First-principles data

Task: estimate the PET-OMat-S (machine-learned potential) result for rhombohedral Co$_{4}$Sb$_{4}$Se$_{3}$Te (R3).
Answer: energy of formation -0.27 eV/atom

Q: What does PET-MAD-S 1.6 (machine-learned potential) give for Sr2Ag2SiGe (P4mm)?
A: The shear modulus (Hill average) is 26.26 GPa, the Young's modulus (Hill average) is 66.68 GPa, the elastic constant C11 is 80.87 GPa, the elastic constant C12 is 23.37 GPa, the elastic constant C13 is 39.62 GPa and the elastic constant C33 is 67.64 GPa.

Task: estimate the GGA-PBEsol result for rhombohedral BiCl$_{6}$Li$_{2}$Rb (R$\bar{3}$).
Answer: volume 29.3 Å³/atom

Task: estimate the r²SCAN result for monoclinic CuGaHg$_{2}$STe$_{3}$ (Cm).
Answer: density 6.859 g/cm³, mean distance to the nearest neighbour 2.502 Å, lattice constant a 8.568 Å, lattice constant b 8.638 Å, lattice constant c 7.518 Å and β of the conventional cell 124.3 °

Task: estimate the r2SCAN-L result for 4H-metallic silver (P6$_{3}$/mmc) (biaxial ε$_{∥}$ = +1%, (0001) plane).
Answer: calculated band gap 0.00 eV
Measurements on unstrained Ag (phase not stated) find a band gap of 0 eV (a metal, no gap).

Task: estimate the PET-OMat-S (machine-learned potential) result for orthorhombic Al$_{2}$AsGa$_{3}$Sb$_{4}$ (Imm2) (remark: without LO-TO splitting).
Answer: top optical phonon 333 cm-1

Q: What does GGA-PBEsol give for tetragonal CdPb$_{6}$Te$_{7}$ (I4/mmm)?
A: The lowest optical phonon at the zone centre (negative if imaginary) is -41.90 cm⁻¹.

Task: estimate the GGA-PBEsol result for tetragonal Hf$_{2}$NiRu (P4/mmm).
Answer: bulk modulus 185 GPa